Simulation summary

Within r2SCAN, Lu3S4 (space group C2/m) is found to have a heat of formation of -2.30 eV per atom.
Within BEEF-vdW, BiTeSe3 (space group P21/m) (at 2 GPa) is found to have a V/N of 30.9 Å^3/atom.
A sheet of WNI was studied in r2SCAN, where its electron work function equals 3.47 eV.
Within HSE06, Ni12Ti2Si7 (space group P-3, no. 147) is found to have an electronic density of states near the Fermi level (within about 0.4 eV) of 0.396 states/eV per atom.
AsTe (space group Fm-3m) (+2.4% shear strain between [001] and [110]) was studied in LDA (remark: doubtful: the k-mesh, or the interpolation on it, may be too coarse), where its elastic strain energy equals 0.156 meV atom⁻¹ and its stress in shear equals 0.149 GPa.
ZrZnPbAl (space group Pmmm) (-1.6% biaxial strain in the (001) plane) was studied in PBEsol, where its V/N equals 18.9 Å^3/atom.
Within r2SCAN, Pt6MnCd5 (space group Immm, no. 71) is found to have a V/N of 16.7 Å^3/atom.
Within PBEsol, Rb2KCs3Se6 (space group Imm2, no. 44) is found to have a V/N of 43.4 Å^3/atom.
CoIn2 (space group Fddd) (-1.5% uniaxial strain along [001]) was studied in r2SCAN (remark: doubtful: the average over energy may be far from the value at the Fermi level itself, and can even change the other way), where its electronic density of states near the Fermi level (within about 0.4 eV) equals 0.857 states/eV per atom.
Within r2SCAN+D3(BJ), C6H18B3Cl6N3Ge3 (space group R3c, no. 161) (on the lattice of C6H18B3Cl6N3Si3) is found to have a Voigt–Reuss–Hill shear modulus of 6.55 GPa, an aggregate Young's modulus Y (VRH) of 16.77 GPa, an elastic tensor component C11 of 24.40 GPa, an elastic tensor component C12 of 9.04 GPa and an elastic tensor component C13 of 7.20 GPa.
Within vdW-DF-C09, TaMg2O3 (space group Immm, no. 71) (on the lattice of Mg2VO3) (remark: doubtful: a missing or small moment may come from starting with too little spin, or none) is found to have a theoretical bandgap of 0.00 eV.
Within AM05, AgNbGe2 (space group P4/nmm, no. 129) is found to have an electronic density of states near the Fermi level (within about 0.2 eV) of 0.334 states/eV per atom.